Simulation summary

Q: What does PET-OMat-S (machine-learned potential) give for Mn₃RhTi₂Zr₂ [P4/mmm] (4/4 superlattice) (remark: doubtful: it relaxed to a cell whose proportions differ from the given one's by over 8%)?
A: The Hill-averaged shear modulus GH is 52.97 GPa, the polycrystalline Young's modulus (Hill) is 142.0 GPa, the second-order elastic constant C11 is 249.1 GPa, the second-order elastic constant C12 is 88.86 GPa, the second-order elastic constant C13 is 101.5 GPa and the second-order elastic constant C33 is 255.3 GPa.